{"formula": "SrAu9Bi2", "sg": "No. 166", "xc": "DFT-r2SCAN", "mean net atomic charge of Sr from Bader analysis [e]": 1.52, "mean net atomic charge of Au from Bader analysis [e]": -0.27, "mean net atomic charge of Bi from Bader analysis [e]": 0.47}
{"formula": "Sr2LaGa11O20", "sg": "Cm", "xc": "DFT-r2SCAN", "mean net atomic charge of Sr from Bader analysis [e]": 1.68, "mean net atomic charge of La from Bader analysis [e]": 2.24, "mean net atomic charge of Ga from Bader analysis [e]": 1.95, "mean net atomic charge of O from Bader analysis [e]": -1.35}